Computed values

formula  space group  method  result
Mg5Ni  P4/mmm  PET-OMat-S (machine-learned potential)  average volume per atom 19.6 Å3/atom
TaSiGe  P3<sub>1</sub>12, trigonal  DFT (LDA)  electronic DOS in a window of about ±0.4 eV centered on the Fermi energy 0.306 states/eV per atom; TaSi<sub>2</sub>–TaGe<sub>2</sub> mixing energy (P6422 endmembers as reference) 20.59 meV/atom